NaCa3N in P63/mmc by anisotropic Eliashberg theory in PBEsol -> critical temperature within the anisotropic Migdal–Eliashberg formalism 0.0 K
B2SO6 in C2 by r²SCAN+rVV10 -> static εr 4.5
Cu2In3 in P-3m1 by r²SCAN -> density 8.14 g cm⁻³, energy of cohesion 2.98 eV/atom, DOS at EF 0.351 per eV per atom
Cu4TiS4 in P-43m by DD-r²SCANH with spin-orbit coupling -> computed VBM–CBM gap 2.35 eV
KBOF2 in P21/c by r²SCAN+rVV10 -> ΔHf -3.03 eV/atom
Tl3BS3 in P21/m by r²SCAN+rVV10 -> conduction-band effective mass 0.31 m_0
Cs3AuTe2 in C2/c by r²SCAN+rVV10 -> net magnetic moment μ 0.00 Bohr magnetons per atom
Na3Bi5In4O18 in P3, temperature: 300 by Boltzmann equation in PET-MAD, on a structure that the potential relaxed and DFT didn't -> relative coherence contribution to the lattice thermal conductivity at room temperature (BTE, machine-learned potential) 54 %, 4ph share of the total scattering rate of heat-carrying phonons at room temperature (phonon BTE with an ML potential) 21 %, phonon mean-free-path at a normalised accumulated thermal conductivity of 0.5 at room temperature (Peierls–Boltzmann equation, ML interatomic potential) 7.0 nm